First-principles data

polar o-phase (Pca21) HfO<sub>2</sub> (101) film with 8 layers of metal ions and vacuum on both sides, c as the polar axis, uptake of 1 HF per surface in a 36 Å² cell; r²SCAN on r²SCAN+rVV10 geometries (remark: not checked against measurements; sensitive to the arrangement of H); vacuum level offset ΔE<sub>vac</sub> (positive polar face minus negative polar face) -2.62 eV
polar o-phase (Pca21) Hf<sub>0.5</sub>Zr<sub>0.5</sub>O<sub>2</sub> (100) film with 6 layers of metal ions and vacuum on both sides, polarization along the c axis, alternating Hf/Zr layers, coverage of 1 NH<sub>3</sub> per 26 Å² on each surface; r²SCAN on r²SCAN+rVV10 geometries (remark: not checked against measurements; sensitive to the arrangement of H); vacuum level offset ΔE<sub>vac</sub> (positive polar face minus negative polar face) -0.23 eV